- Ta4AuC2P [No. 187]: OFR2 enthalpy of formation -0.66 eV atom⁻¹
- ordered InP0.75As0.25 [No. 166]: HSE12s (remark: without LO-TO splitting) maximum zone-center phonon frequency (no LO-TO splitting) 261 cm-1
- NbCo4Al [F-43m]: r2SCAN DOS near E_F (about ±0.2 eV) 1.169 states/eV per atom
- HgAl2Te4 [No. 111]: PET-MAD-S 1.6 (machine-learned potential) enthalpy of formation -0.48 eV atom⁻¹
- ScMgAu2 [No. 123]: PET-OMat-S (machine-learned potential) V/N 19.0 A^3/atom
- MgPb4Se2S3 [No. 44]: PBE0 (remark: doubtful: it includes the strain energy of another functional's geometry) mixing enthalpy with respect to Immm MgPb4S5 and Immm MgPb4Se5 6.726 meV/atom
- In2Al5As4Bi3 [No. 160]: PET-MAD-S 1.6 (machine-learned potential) lowest zone-centre optic mode frequency (negative when imaginary) 21.87 cm-1
- NiAl2 [No. 189]: r2SCAN DOS near E_F (about ±0.2 eV) 0.356 states/eV per atom